Within r2SCAN shifted to the HSE06 gap, CuZnPdF6 [P-31c] is found to have an onset of direct absorption at 1 per μm of 3.79 eV, a calculated onset above band gap of 0.58 eV, an onset of direct absorption at 10 per μm of 4.68 eV, a direct absorption at 589 nm of 0.00 per μm and an efficiency of an ideal solar cell 0.5 μm thick by direct absorption of 0.3 %.
Within r2SCAN+rVV10 shifted to the HSE06 gap, TeF4 (tellurium(IV) fluoride) [C2/c] is found to have an onset of direct absorption at 1 per μm of 6.42 eV, a calculated onset above band gap of 0.89 eV, an onset of direct absorption at 10 per μm of 6.54 eV, a direct absorption at 589 nm of 0.00 per μm and an efficiency of an ideal solar cell 0.5 μm thick by direct absorption of 0.0 %.
KCeVCl6 [P-31c] was studied in r2SCAN+U+rVV10 shifted to the HSE06 gap, where its onset of direct absorption at 1 per μm equals 4.39 eV, its calculated onset above band gap equals 0.56 eV, its onset of direct absorption at 10 per μm equals 4.42 eV, its direct absorption at 589 nm equals 0.00 per μm and its efficiency of an ideal solar cell 0.5 μm thick by direct absorption equals 0.0 %.
monoclinic potassium trifluorochromate(II) was studied in r2SCAN+U shifted to the HSE06 gap, where its onset of direct absorption at 1 per μm equals 3.73 eV, its calculated onset above band gap equals 0.02 eV, its onset of direct absorption at 10 per μm equals 3.83 eV, its direct absorption at 589 nm equals 0.00 per μm and its efficiency of an ideal solar cell 0.5 μm thick by direct absorption equals 0.5 %.
Within r2SCAN+rVV10 shifted to the HSE06 gap, TlGeClF2 [P21/m] is found to have an onset of direct absorption at 1 per μm of 4.46 eV, a calculated onset above band gap of 0.14 eV, an onset of direct absorption at 10 per μm of 4.57 eV, a direct absorption at 589 nm of 0.00 per μm and an efficiency of an ideal solar cell 0.5 μm thick by direct absorption of 0.0 %.
Zn2SiO4-III [Pnma] was studied in r2SCAN shifted to the HSE06 gap, where its onset of direct absorption at 1 per μm equals 5.27 eV, its calculated onset above band gap equals 0.57 eV, its onset of direct absorption at 10 per μm equals 5.98 eV, its direct absorption at 589 nm equals 0.00 per μm and its efficiency of an ideal solar cell 0.5 μm thick by direct absorption equals 0.0 %.
Within r2SCAN+U+rVV10 shifted to the HSE06 gap, C14H28CoN2O12 [P-1] is found to have an onset of direct absorption at 1 per μm of 4.15 eV, a calculated onset above band gap of 0.01 eV, an onset of direct absorption at 10 per μm of 5.01 eV, a direct absorption at 589 nm of 0.00 per μm and an efficiency of an ideal solar cell 0.5 μm thick by direct absorption of 0.0 %.
LaTiNbO6 [P-31c] was studied in r2SCAN shifted to the HSE06 gap, where its onset of direct absorption at 1 per μm equals 5.20 eV, its calculated onset above band gap equals 0.15 eV, its onset of direct absorption at 10 per μm equals 5.36 eV, its direct absorption at 589 nm equals 0.00 per μm and its efficiency of an ideal solar cell 0.5 μm thick by direct absorption equals 0.0 %.
Within r2SCAN shifted to the HSE06 gap, Sr3TeO6 (tristrontium tellurate) [R-3] is found to have an onset of direct absorption at 1 per μm of 5.85 eV, a calculated onset above band gap of 0.70 eV, an onset of direct absorption at 10 per μm of 6.20 eV, a direct absorption at 589 nm of 0.00 per μm and an efficiency of an ideal solar cell 0.5 μm thick by direct absorption of 0.0 %.
Within r2SCAN+rVV10 shifted to the HSE06 gap, C6H11ClNO2Rh [P-1] is found to have an onset of direct absorption at 1 per μm of 4.18 eV, a calculated onset above band gap of 0.01 eV, an onset of direct absorption at 10 per μm of 4.29 eV, a direct absorption at 589 nm of 0.00 per μm and an efficiency of an ideal solar cell 0.5 μm thick by direct absorption of 0.0 %.
NdP5O14 [P21/c] was studied in r2SCAN shifted to the HSE06 gap (remark: 4f levels left out), where its onset of direct absorption at 1 per μm equals 8.13 eV, its calculated onset above band gap equals 0.59 eV, its onset of direct absorption at 10 per μm equals 8.59 eV, its direct absorption at 589 nm equals 0.00 per μm and its efficiency of an ideal solar cell 0.5 μm thick by direct absorption equals 0.0 %.
RbAuH2F8 [C2/m] was studied in r2SCAN+rVV10 shifted to the HSE06 gap, where its onset of direct absorption at 1 per μm equals 4.61 eV, its calculated onset above band gap equals 0.26 eV, its onset of direct absorption at 10 per μm equals 4.80 eV, its direct absorption at 589 nm equals 0.00 per μm and its efficiency of an ideal solar cell 0.5 μm thick by direct absorption equals 0.0 %.
Within r2SCAN shifted to the HSE06 gap, Na2CeF6 [P321] is found to have an onset of direct absorption at 1 per μm of 4.50 eV, a calculated onset above band gap of 0.05 eV, an onset of direct absorption at 10 per μm of 4.56 eV, a direct absorption at 589 nm of 0.00 per μm and an efficiency of an ideal solar cell 0.5 μm thick by direct absorption of 0.0 %.
PbMgCdF6 [P-31c] was studied in r2SCAN shifted to the HSE06 gap, where its onset of direct absorption at 1 per μm equals 5.87 eV, its calculated onset above band gap equals 0.24 eV, its onset of direct absorption at 10 per μm equals 6.32 eV, its direct absorption at 589 nm equals 0.00 per μm and its efficiency of an ideal solar cell 0.5 μm thick by direct absorption equals 0.0 %.
Sm2NiMnO6 [P21/c] was studied in r2SCAN+U shifted to the HSE06 gap (remark: 4f levels left out), where its onset of direct absorption at 1 per μm equals 3.34 eV, its calculated onset above band gap equals 0.40 eV, its onset of direct absorption at 10 per μm equals 3.40 eV, its direct absorption at 589 nm equals 0.00 per μm and its efficiency of an ideal solar cell 0.5 μm thick by direct absorption equals 1.7 %.
Within r2SCAN shifted to the HSE06 gap, BaGe4O9 (barium tetragermanate) [P321] is found to have an onset of direct absorption at 1 per μm of 5.44 eV, a calculated onset above band gap of 0.24 eV, an onset of direct absorption at 10 per μm of 6.25 eV, a direct absorption at 589 nm of 0.00 per μm and an efficiency of an ideal solar cell 0.5 μm thick by direct absorption of 0.0 %.